DFT results

[r2SCAN with HSE06 band edges] Ga₂O₉Y₄ (space group P2₁/c), V_{Ga} defect, site multiplicity 4, Wyckoff letter e, coordinates 0.09 0.67 0.39 (remark: further charges may be stable): transition level above valence band (0/-1) = 1.96 eV, transition level below conduction band (0/-1) = 3.38 eV, transition level above valence band (-1/-2) = 2.28 eV, transition level below conduction band (-1/-2) = 3.06 eV, transition level above valence band (-2/-3) = 2.52 eV, transition level below conduction band (-2/-3) = 2.82 eV